Simulation summary

Ar on Au's site at the 1/2⟨110⟩ 60° dislocation in Au (Fm-3m) (Burgers vector 1/2⟨110⟩, line along ⟨110⟩, glide plane (111), one defect per 8.7 Å of line) was studied in GGA-PBEsol, where its shortest bond length of Ar at the dislocation core equals 2.92 Å, its Loewdin partial charge of the argon atom at the dislocation core equals 0.11 e, its separation between the most favourable binding site and the centre of the dislocation core equals 3.8 Å and its ΔV/V (Voronoi) of its most favorable site in the clean core equals 4.7 %.